Ba3Hf2SnO9 (barium hafnium tin oxide) (#164) | r²SCAN | electronic permittivity by r2SCAN: 4.25
Zr-Nb-Sn compound ZrNb5Sn2 (#115) | PBE | volume: 19 Å³/atom
AgTe2 (silver telluride) (#113) | r²SCAN | calculated band gap: 0.0 eV
Fe-Ta-In compound Fe2TaIn (#225), spin polarisation off | r²SCAN | calculated least direct gap: 0.24 eV
Na2IrH7 (sodium iridium hydride) (#44) | r²SCAN | volume: 11 Å³/atom
Cu2MgO2 (copper magnesium oxide) (#92) | HSE06 | calculated least direct gap: 2.28 eV
Cr2VMoO8 (Imm2) | r2SCAN+U fit to orders, mean field | mean-field Curie temperature by the fit to orders: 247 K
In5 Na1 S3 Se5 (#160) | r2SCAN+rVV10 | density: 5.16 g/cm³ | energy above competing phases: 46 meV/atom | cohesive energy: 3.42 eV/atom